DFT results

amorphous hydrogenated carbon (a-C:H) containing 36 at.% hydrogen (C96H54 model), reaction C=C + HBr → C(Br)-CH of one molecule with one C=C bond, at one 1.34 Å bond picked for a low transition state, with the attacked C bonded to 3 C, and the double bond's other C to 1 H and 2 C at angles of 119° and 126° to the bond by rev-vdW-DF2 on r2SCAN+rVV10 geometries (remark: not checked against measurements; the glass is a bond-switching model) => energy of the pre-reaction complex relative to the gas-phase molecule and the bare glass -0.01 eV
Si22C22O33H66 model of organosilicate glass (SiCOH) with a methyl-to-silicon ratio of 1, reaction Si-CH3 + HBr → Si-Br + CH4 of one molecule with one Si-CH3 bond, at one typical 1.84 Å bond, attacked Si bonded to O at 1.63, 1.63, 1.63 Å and C at 1.84 Å, leaving C bonded to 3 H and 1 Si at 111°, 111° and 111° to the bond by r2SCAN on r2SCAN+rVV10 geometries (remark: not checked against measurements; the glass is a bond-switching model) => energy of the pre-reaction complex relative to the gas-phase molecule and the bare glass 0.14 eV
porous OSG low-k dielectric (SiCOH) with Si:CH3 = 3:2 (represented by Si27C18O45H54), reaction Si-O + H2S → Si-SH + H-O of one molecule with one Si-O bond, attack on Si bonded to 3 O and 1 C, cleaving one 1.63 Å bond to O that bridges 2 Si at 144°, site chosen for low TS energy by rev-vdW-DF2 on r2SCAN+rVV10 geometries (remark: not checked against measurements; the glass is a bond-switching model) => energy of the pre-reaction complex relative to the gas-phase molecule and the bare glass -0.22 eV
amorphous organosilicate dielectric (SiCOH) averaging 0.33 methyl groups per silicon atom (simulated as Si30C10O55H30), reaction Si-CH3 + CH3OH → Si-OCH3 + CH4 of one molecule with one Si-CH3 bond, one site picked for a low-lying product, d(Si–C) = 1.83 Å, attacked Si bound to 3 O + 1 C, leaving C to 3 H + 1 Si, ∠Si–C–X = 110°, 111°, 112° by r2SCAN+rVV10 (remark: not checked against measurements; the glass is a bond-switching model) => energy of the pre-reaction complex relative to the gas-phase molecule and the bare glass -0.44 eV